[optB88-vdW] Au2Cu2Sn (P4/mbm): density of states within about 0.4 eV of the Fermi energy = 0.270 states/eV per atom
[r2SCAN meta-GGA] Co7Nb2 (001) surface (C2/m), film thickness 11.7 Å (remark: doubtful): density of states within about 0.2 eV of the Fermi energy = 1.018 states/eV per atom, spin polarization ratio near the Fermi energy = -34.44 %, largest on-site spin moment = 1.801 μ_B